At the LAK ΔSCF on r2SCAN geometries level, an O atom (neighbours Zn at 1.86 Å (which has 3 O), Zn at 1.93 Å (4 O), In at 2.05 Å (5 O)) in reduced-density amorphous InGaZnO4 (ρ = 4.75 g cm⁻³) (defect-free quenched configuration #1) (remark: not checked against measurements; a learned potential made the glass) shows a ΔBE(O 1s) relative to the O mean in the defect-free film of -0.16 eV.